magnesite (MgCO3) (space group R-3c), +0.5% biaxial strain in the (0001) plane / PBEsol / hole mass (harmonic mean over directions): 3.262 m_e / energy relative to the unstrained cell: 0.308 meV/atom / mean in-plane stress, positive in tension: 1.393 GPa
Ga2BP3 (space group P3m1) / PBE / hole mass (harmonic mean over directions): 0.232 m_e
3R-AgInO₂, +1% biaxial strain in the (0001) plane, other dimensions held / SCAN (remark: doubtful) / hole mass (harmonic mean over directions): 1.214 m_e
tetragonal Li₂CN₂ (space group I4/mmm, No. 139), at 3 GPa / PW91 / hole mass (harmonic mean over directions): 1.101 m_e
zinc blende AlP, -1% biaxial strain in the (001) plane / r²SCAN / hole mass (harmonic mean over directions): 0.368 m_e / energy relative to the unstrained cell: 1.838 meV/atom / mean in-plane stress, positive in tension: -1.437 GPa
Li2CaPbO4 (space group I-42m) / RPBE (remark: doubtful) / hole mass (harmonic mean over directions): 2.661 m_e
tetragonal ScInN₂ (space group I-42d, No. 122) / LDA / hole mass (harmonic mean over directions): 1.608 m_e
cubic C (space group Fd-3m, No. 227), -2% biaxial strain in the (001) plane / GLLB-SC / hole mass (harmonic mean over directions): 0.331 m_e [observed: unstrained C (diamond, Fd-3m): hole mass 0.75 m_e (Hall effective mass)]
tetragonal MgZn₂O₃ (space group I-4m2, No. 119) / PBE+D3(BJ) / hole mass (harmonic mean over directions): 0.709 m_e
sphalerite (ZnS) / PBE / hole mass (harmonic mean over directions): 0.372 m_e [observed: hole mass 0.59 m_e (zincblende, 300 K)]
B1 MgS / LAK / hole mass (harmonic mean over directions): 0.567 m_e
cassiterite (SnO₂), at 3 GPa / LDA / hole mass (harmonic mean over directions): 1.358 m_e